Task: estimate the vdW-DF-cx result for HfZrN2 in P3m1.
Answer: density of states within about 0.4 eV of the Fermi level 0.319 states/eV per atom

Q: What does SevenNet-0 (machine-learned potential) give for TaWMo2N2 in P21/m (+1.5% uniaxial strain along [100])?
A: The volume is 12 Å³ per atom.

Q: What does DFT (PBE) give for TaW in Cmmm (-3.6% biaxial strain in the (100) plane, other dimensions held)?
A: The lowest optical phonon at the zone centre (negative if imaginary) is 152.5 cm⁻¹.

Task: estimate the DFT (PBE) result for MgZnTe2 in P-4m2 (+2.4% biaxial strain in the (110) plane).
Answer: electron effective mass 0.12 electron masses